DFT results

Compound & Space group & Theory & Result \\
\hline
Na2NiO4Zn & P2/c & r²SCAN & magnetic moment 0.00 μB/atom \\
Cu2H4KRb & P2/c & Boltzmann transport with scattering in proportion to the density of states (r2SCAN's bands fitted to HSE06's, with spin-orbit coupling) & Seebeck coefficient α with DOS-proportional scattering at an n-type doping level of 10²¹ cm⁻³ and 600 K -17 μV K⁻¹; thermopower at 600 K for hole doping of 10²¹ cm⁻³ in the DOS scattering model 115 μV K⁻¹ \\
PtRa2 & P63mc & linear response in PBEsol & λep 0.14 \\
P2SbSe6Tl & P21 & Pollmann-Büttner model on r2SCAN+rVV10, with the ions' screening & Eb (direct exciton, electronic + ionic screening) 0.0503 eV; direct exciton radius aX (lattice polarisation included) 9.3 Å \\